formula & symmetry & system & functional & remark & result \\
\hline
bare θ-TaN(0001), ending in Ta & - & etch step HCl(g) → Cl (on 3 Ta) + H (on 3 Ta) (HCl breaking its H-Cl bond), 0.89 nm^2 surface supercell & r²SCAN+rVV10 & its electronic state is in doubt; the surface is metastable, as it has a lower form & zero-point correction to ΔE$_{r}$, infinitely separated reactants to product 0.05 eV \\
Ru substituting for Al at the Σ5 (310)[001] symmetric tilt grain boundary in CsCl-type RuAl & - & substituting for Al 2.0 Å from the boundary plane, one antisite atom per 0.84 nm² & DFT (r2SCAN) & not checked against measurements & segregation energy E$_{seg}$ (zero: solute substituting in bulk RuAl, negative: bound) 0.30 eV \\
[Co(HO$_{2}$)$_{3}$(H$_{2}$O)$_{3}$]⁻ dissolved in water & - & octahedral, quartet, ligand bound by 3 O, protonated at O ×3; ligand, in any protonation state: peroxide & ωB97M-V/SMD//B3LYP-D4 with no outer waters & - & ε$_{HOMO}$ -8.178 eV; lowest unoccupied molecular orbital (LUMO) energy (state may be diffuse) 0.827 eV; solvation energy ΔE$_{solv}$ in implicit solvent -357.4 kJ/mol; μ about the COM 6.28 D \\
gaseous RhO2 & - & name: rhodium dioxide & binary-encounter-Bethe (BEB) theory on Hartree-Fock orbitals with an ωB97M-V threshold & not checked against measurements; its ionization threshold is unsure; Hartree-Fock's electronic state may differ from DFT's & rate coefficient for ionization by electron impact (Maxwell–Boltzmann distribution, k_BT_e = 2 eV) 8.4e-17 m³/s; rate coefficient for ionization by electron impact (Maxwell–Boltzmann distribution, k_BT_e = 3 eV) 8.2e-16 m³/s; rate coefficient for ionization by electron impact (Maxwell–Boltzmann distribution, k_BT_e = 5 eV) 6.4e-15 m³/s; rate coefficient for ionization by electron impact (Maxwell–Boltzmann distribution, k_BT_e = 10 eV) 3.8e-14 m³/s \\
intermediate 2 of the aqueous SiF$_{3}$-NH$_{2}$ + HF$_{2}$⁻ reaction (silicon nitride cluster model, Si–N cleavage) & - & 3 further explicit waters, etchant at 1 mol/L, associative path; at this point: adduct & B3LYP-D4/C-PCM & - & interatomic distance r(Si-N) for the bond to the departing group 1.898 angstrom \\
clean Si0.25Ge0.75(001)-2×1 & - & gain peak (mostly the Ge-H stretch of GeH3 bonded to Si) in the infrared difference spectrum (after less before, reacting groups only, field normal to the surface, 20 cm-1 line width) of the step GeH4(g) → GeH3* + H* (at the two atoms of one dimer (bare Si and bare Si)), supercell cross-section 2.5 nm² & r²SCAN+rVV10 & not checked against measurements; this method's intensities are noisy on Si and Ge, and weak ones by twofold or more; the product may have lower forms & IR intensity gained per cell (single-line equivalent at equal height) 31 km/mol \\
adsorbed HfCl$_{4}$ on CH$_{3}$-terminated amorphous SiO$_{2}$, with 4.1 CH$_{3}$ per nm² bonded to surface Si & - & molecular adsorbate, areal density 0.69 nm⁻² & RPBE-D3//r²SCAN+rVV10 & not checked against measurements; one small patch, and a learned potential made the glass; at best metastable, as a reacted form is lower in r2SCAN+rVV10 & adsorption energy (negative if bound) -0.64 eV \\
h-BN & P6$_{3}$/mmc, #194 & C on the B site (C$_{\mathrm{B}}$), at the measured lattice, charge +1, atom: C with 3 N at 1.37 Å, part of the defect & DFT (r2SCAN) & - & ground-state Bader charge of C 1.65 e \\
cubic AlP & - & Cl on the P site (Cl$_{\mathrm{P}}$) & hybrid DFT (HSE06) & - & highest thermodynamically stable charge state 2 e; minimum stable charge state 0.00 e \\
C15 ZrZn$_{2}$ & Fd$\bar{3}$m, #227 & - & rev-vdW-DF2 & - & top of the phonon spectrum, neglecting LO/TO splitting 266 cm-1; zero-point vibrational energy 0.026 eV per atom; phonon entropy at 298 K per mole of formula units 108.7 J/(mol K) \\
amorphous In-Ga-O with In:Ga = 3:1 & - & In atom (bonded to 5 O and 1 H; to 6 O without the defect; 2.36 Å from the defect) at an O vacancy holding one H (charge -1; as H on metal; the missing O was bonded to 3 In and 1 Ga; nearest metals Ga at 1.3 Å, In at 1.7 Å, In at 2.6 Å, In at 2.6 Å and In at 3.7 Å) & HSE06 on r²SCAN geometries & such values missed their lab check, which had only other elements; a learned potential made the glass; metals trap two of the electrons, and in HSE06 such forms are almost never as stable as charge +1 & ¹¹⁵In quadrupolar coupling constant C_Q 176 MHz \\
AlN & - & H interstitial adjacent to the N vacancy (H$_{\mathrm{i}}$–V$_{\mathrm{N}}$), q = -1, S = 1/2, approximately C1 symmetry & DD-PBE0 on HSE06 geometries & - & total net spin on aluminum atoms 0.69 electrons; total net spin on hydrogen atoms 0.04 electrons; total net spin on nitrogen atoms 0.28 electrons \\